DFT results

- monoclinic Ce2Si2O7 (cerium disilicate) in P21/c, #14: r²SCAN+U electrons per atom (filled shells, Ce 5d) 1.1, band centre from the valence band top (filled shells, Ce 5d) -5.28 eV, electrons per atom (filled shells, Ce 4f) 1.2, band centre from the valence band top (filled shells, Ce 4f) -0.43 eV, electrons per atom (filled shells, Si 3p) 0.9, band centre from the valence band top (filled shells, Si 3p) -6.50 eV
- SrB5O7F3 in Cmc21: r2SCAN electrons per atom (filled shells, B 2p) 1.0, band centre from the valence band top (filled shells, B 2p) -5.04 eV, electrons per atom (filled shells, O 2p) 4.9, band centre from the valence band top (filled shells, O 2p) -2.86 eV, electrons per atom (filled shells, F 2p) 5.6, band centre from the valence band top (filled shells, F 2p) -3.39 eV
- tetragonal NpK2Br2Cl4 in I4/mmm, #139: r²SCAN+U electrons per atom (filled shells, K 3p) 6.0, band centre from the valence band top (filled shells, K 3p) -12.48 eV, electrons per atom (filled shells, Np 6d) 2.3, electrons per atom (filled shells, Np 5f) 3.8, band centre from the valence band top (filled shells, Np 5f) -0.68 eV, electrons per atom (filled shells, Br 4p) 5.4
- Y2Rh5SnB2 in P4/mbm: r2SCAN electrons per atom (filled shells, Y 4d) 2.0, band centre from the Fermi level (filled shells, Y 4d) -3.30 eV, electrons per atom (filled shells, Rh 4d) 8.3, band centre from the Fermi level (filled shells, Rh 4d) -3.06 eV, electrons per atom (filled shells, Sn 5s) 1.3, band centre from the Fermi level (filled shells, Sn 5s) -8.54 eV
- tetragonal Bi4MgBa2Li3 in P-4m2, #115: r²SCAN+rVV10 electrons per atom (filled shells, Ba 5p) 6.0, band centre from the Fermi level (filled shells, Ba 5p) -14.13 eV, electrons per atom (filled shells, Bi 6s) 1.8, band centre from the Fermi level (filled shells, Bi 6s) -10.67 eV, electrons per atom (filled shells, Bi 6p) 4.5, band centre from the Fermi level (filled shells, Bi 6p) -2.17 eV
- orthorhombic Al4ZnCu8 in Pmm2, #25: r2SCAN electrons per atom (filled shells, Cu 3d) 9.8, band centre from the Fermi level (filled shells, Cu 3d) -3.71 eV, electrons per atom (filled shells, Zn 3d) 10, band centre from the Fermi level (filled shells, Zn 3d) -7.67 eV, electrons per atom (filled shells, Al 3p) 2.7, band centre from the Fermi level (filled shells, Al 3p) -4.28 eV
- TaNb6Bi in Pm-3: r2SCAN electrons per atom (filled shells, Bi 6p) 3.3, band centre from the Fermi level (filled shells, Bi 6p) -4.26 eV
- tetragonal NiBa2AsN in P4/mmm, #123: r2SCAN electrons per atom (filled shells, As 4p) 4.4, band centre from the Fermi level (filled shells, As 4p) -1.50 eV, electrons per atom (filled shells, N 2p) 4.4, band centre from the Fermi level (filled shells, N 2p) -3.76 eV
- rhombohedral InZn3Sb3 in R-3, #148: r²SCAN+rVV10 electrons per atom (filled shells, Zn 3d) 10, band centre from the Fermi level (filled shells, Zn 3d) -7.49 eV, electrons per atom (filled shells, In 5s) 1.4, band centre from the Fermi level (filled shells, In 5s) -4.95 eV, electrons per atom (filled shells, In 5p) 1.7, electrons per atom (filled shells, Sb 5s) 1.7
- Ce2PtGa in Amm2: r2SCAN electrons per atom (filled shells, Ce 5d) 2.2, band centre from the Fermi level (filled shells, Ce 5d) -2.00 eV, electrons per atom (filled shells, Ce 4f) 1.1, band centre from the Fermi level (filled shells, Ce 4f) -0.34 eV, electrons per atom (filled shells, Pt 5d) 8.9, band centre from the Fermi level (filled shells, Pt 5d) -3.46 eV
- monoclinic SnBa4P in C2/c, #15: r2SCAN electrons per atom (filled shells, Ba 5p) 6.0, band centre from the Fermi level (filled shells, Ba 5p) -14.33 eV, electrons per atom (filled shells, Sn 5s) 1.8, band centre from the Fermi level (filled shells, Sn 5s) -6.39 eV, electrons per atom (filled shells, Sn 5p) 4.4, band centre from the Fermi level (filled shells, Sn 5p) -0.94 eV
- TaW5Mo6 in Immm: r2SCAN electrons per atom (filled shells, Ta 5d) 3.9, band centre from the Fermi level (filled shells, Ta 5d) -2.72 eV, electrons per atom (filled shells, W 5d) 4.8, band centre from the Fermi level (filled shells, W 5d) -3.01 eV, electrons per atom (filled shells, Mo 4d) 5.3, band centre from the Fermi level (filled shells, Mo 4d) -2.91 eV
- Au2ZnGa in C2/c: r2SCAN electrons per atom (filled shells, Ga 4p) 2.4, band centre from the Fermi level (filled shells, Ga 4p) -4.03 eV
- NaBaIF2 in P4mm: r²SCAN+rVV10 electrons per atom (filled shells, Ba 5p) 5.9, band centre from the valence band top (filled shells, Ba 5p) -10.57 eV, electrons per atom (filled shells, I 5p) 5.7, band centre from the valence band top (filled shells, I 5p) -0.69 eV, electrons per atom (filled shells, F 2p) 5.8, band centre from the valence band top (filled shells, F 2p) -2.75 eV
- monoclinic GeSeF in C2/m, #12: r²SCAN+rVV10 electrons per atom (filled shells, F 2p) 5.5, band centre from the valence band top (filled shells, F 2p) -4.87 eV
- orthorhombic Ga3Zr4Ge in Pmm2, #25: r2SCAN electrons per atom (filled shells, Ge 4s) 1.3, band centre from the Fermi level (filled shells, Ge 4s) -9.13 eV, electrons per atom (filled shells, Ge 4p) 3.0, band centre from the Fermi level (filled shells, Ge 4p) -3.14 eV
- monoclinic Ag3SbI2F6 in C2/m, #12: r2SCAN electrons per atom (filled shells, Ag 4d) 9.9, band centre from the valence band top (filled shells, Ag 4d) -2.40 eV, electrons per atom (filled shells, Sb 5s) 0.6, band centre from the valence band top (filled shells, Sb 5s) -10.03 eV, electrons per atom (filled shells, Sb 5p) 0.8, band centre from the valence band top (filled shells, Sb 5p) -6.90 eV
- Sr2Pd3Ga4Ge in P-4m2: r2SCAN electrons per atom (filled shells, Ge 4s) 1.4, band centre from the Fermi level (filled shells, Ge 4s) -8.53 eV, electrons per atom (filled shells, Ge 4p) 2.9, band centre from the Fermi level (filled shells, Ge 4p) -3.47 eV
- BiRhSe in P213: r2SCAN electrons per atom (filled shells, Bi 6s) 1.8, band centre from the valence band top (filled shells, Bi 6s) -10.84 eV, electrons per atom (filled shells, Bi 6p) 2.9, band centre from the valence band top (filled shells, Bi 6p) -3.02 eV, electrons per atom (filled shells, Rh 4d) 8.3, band centre from the valence band top (filled shells, Rh 4d) -2.31 eV
- hexagonal InCuLu in P-62m, #189: r2SCAN electrons per atom (filled shells, Lu 5d) 2.2, band centre from the Fermi level (filled shells, Lu 5d) -2.35 eV, electrons per atom (filled shells, Lu 4f) 14, band centre from the Fermi level (filled shells, Lu 4f) -5.13 eV, electrons per atom (filled shells, Cu 3d) 9.7, band centre from the Fermi level (filled shells, Cu 3d) -3.39 eV
- MgIn2Sn2 in P4/mbm: r2SCAN electrons per atom (filled shells, In 5s) 1.5, band centre from the Fermi level (filled shells, In 5s) -4.52 eV, electrons per atom (filled shells, In 5p) 1.8, band centre from the Fermi level (filled shells, In 5p) -3.55 eV, electrons per atom (filled shells, Sn 5s) 1.5, band centre from the Fermi level (filled shells, Sn 5s) -7.03 eV
- Ca8Ir2In in C2: r2SCAN electrons per atom (filled shells, Ir 5d) 8.9, band centre from the Fermi level (filled shells, Ir 5d) -1.92 eV, electrons per atom (filled shells, In 5s) 1.7, band centre from the Fermi level (filled shells, In 5s) -5.39 eV, electrons per atom (filled shells, In 5p) 3.5, band centre from the Fermi level (filled shells, In 5p) -1.30 eV
- monoclinic La4As2N2Se in C2/m, #12: r²SCAN+rVV10 electrons per atom (filled shells, La 5d) 1.7, band centre from the Fermi level (filled shells, La 5d) -2.79 eV, electrons per atom (filled shells, La 4f) 0.2, band centre from the Fermi level (filled shells, La 4f) -1.95 eV, electrons per atom (filled shells, As 4s) 1.6, band centre from the Fermi level (filled shells, As 4s) -10.34 eV
- orthorhombic Nb2KPS10 in Pca21, #29: r²SCAN+rVV10 electrons per atom (filled shells, K 3p) 6.0, band centre from the valence band top (filled shells, K 3p) -14.03 eV, electrons per atom (filled shells, Nb 4d) 4.0, electrons per atom (filled shells, P 3p) 2.8, electrons per atom (filled shells, S 3p) 4.4, band centre from the valence band top (filled shells, S 3p) -3.64 eV